Q: What does PBE0@PBE give for ordered Cd0.5Hg0.5WO4 [No. 3]?
A: The computed bandgap energy is 4.69 eV.

Q: What does r2SCAN give for Ni2InSb [P21] (remark: doubtful)?
A: The volume per atom is 16.7 A^3/atom.

Q: What does PBEsol give for IrAl3 [No. 221] (remark: doubtful)?
A: The total energy with respect to the Pmm2 structure is -34.76 meV/atom.

Task: estimate the PBE result for Sc2InGaO6 [P-3m1].
Answer: electron effective mass 0.29 m_0